ZnTaSbO6 (space group F-43m, No. 216) was studied in DFT (PBEsol), where its ΔHf equals -1.65 eV atom⁻¹.

Within DFT (PBEsol), Ag2Ni3Sn2 (space group Cm) is found to have a shortest Ag–neighbor distance in the first coordination shell of 2.582 Å and a maximum distance from Ag to its first-shell neighbors of 3.147 Å.

Within r2SCAN+rVV10, Sn2Al5 (space group I4/mmm, No. 139) (remark: doubtful: it includes the strain energy of another functional's geometry) is found to have a ΔHf of 0.20 eV atom⁻¹.

Within DFT (PBEsol), a 2D sheet of Al2SeS (+1% biaxial strain in its plane) is found to have a direction-averaged hole mass mh (harmonic mean) of 2.572 m_0.

Within DFT (PBE), InGaAl2O6 (space group Cm, No. 8) (+1% biaxial strain in the (001) plane) is found to have an electron band mass of 0.27 m_0.

MnRu3 (space group P4/mmm, No. 123) was studied in PET-OMat-S (machine-learned potential), where its mean atomic volume equals 13.2 A^3/atom.

Sn4GePb7 (space group Cm, No. 8) was studied in r2SCAN+rVV10 (remark: doubtful: it includes the strain energy of another functional's geometry), where its ΔHf equals 0.19 eV atom⁻¹.

Within GW (G0W0@PBE), Ga2AlAs3 (space group P3m1, No. 156) (-0.8% biaxial strain in the (10-10) plane) is found to have a theoretical energy gap of 1.25 eV.

Ga4P3As (space group P-4m2, No. 115) was studied in r2SCAN meta-GGA, where its mean atomic volume equals 20.8 A^3/atom.

LaNaOS (space group P4/nmm, No. 129) was studied in GW (G0W0@PBE), where its theoretical minimum direct energy gap equals 4.549 eV.

zinc silicon nitride (space group P3m1, No. 156) (at 6 GPa) was studied in DFT-LDA (remark: without LO-TO splitting), where its ω_max(Γ) equals 1045 1/cm.

Within SevenNet-0 (machine-learned potential), GeSiO4 (space group P2_1, No. 4) is found to have a mean atomic volume of 15.5 A^3/atom.

Within DFT (PBEsol), ScInO3 (space group Cc, No. 9) is found to have a crystal density of 5.846 g cm⁻³, an avg. NN distance rNN of 2.092 Å, a lattice parameter a of 9.506 Å, a length of lattice vector b of 5.443 Å, a cell length c of 9.723 Å and an angle between the a and c axes of the conventional cell of 110.2 deg.

Within DFT (PBEsol), HgZnTe2 (space group R3m, No. 160) is found to have a lattice parameter a of 4.440 Å, a cell length c of 21.83 Å, a crystal density of 6.968 g cm⁻³ and an avg. NN distance rNN of 2.676 Å.

Within PET-MAD-S 1.6 (machine-learned potential), Mg3In3Si2 (space group Pm, No. 6) (-1.2% biaxial strain in the (001) plane) is found to have a mean atomic volume of 22.1 A^3/atom.

Within DFT (PBEsol), diberyllium carbide (space group Fm-3m, No. 225) (-1.5% uniaxial strain along [110]) is found to have a crystal density of 2.512 g cm⁻³, an avg. NN distance rNN of 1.850 Å, a shortest C–neighbor distance in the first coordination shell of 1.850 Å, a maximum distance from C to its first-shell neighbors of 1.873 Å and a strain averaged over the two transverse directions of 0.154 %. As measured, unstrained Be2C (antifluorite, Fm-3m) has a density of 2.43 g/cm³.